DFT results

At the r²SCAN level, CGeMgSc₂ (space group No. 123) shows a density of states at the Fermi level of 0.079 per eV per atom.

According to r²SCAN, CaS₈V₄ (space group No. 8) has a D_calc of 3.10 g/cm3.